compound, case, theory, remark, isotropic ¹¹⁵In hyperfine coupling [MHz], principal ¹¹⁵In hyperfine value (smallest in size) [MHz], principal ¹¹⁵In hyperfine value (middle in size) [MHz], principal ¹¹⁵In hyperfine value (largest in size) [MHz]
"InGaZnO₄ (amorphous, low density, 5.53 g/cm³)", "In atom (neighbours O at 2.03, 2.14, 2.18 and 2.25 Å; nearest metal Zn at 2.96 Å; 1.88 Å from the defect) with the most spin in its sphere at an O vacancy (charge +1; the missing O was bonded to 2 In and 2 Zn; nearest metals In at 1.9 Å, In at 2.2 Å, Zn at 2.4 Å, Zn at 3.1 Å and Zn at 3.6 Å)", r2SCAN meta-GGA, not checked against measurements; a learned potential made the glass; this method's Ga and In couplings were 30 to 70% too small in two measured radicals; the isotropic part lacks core polarization; this form is never the stable one in HSE06, 2601, 2528, 2531, 2744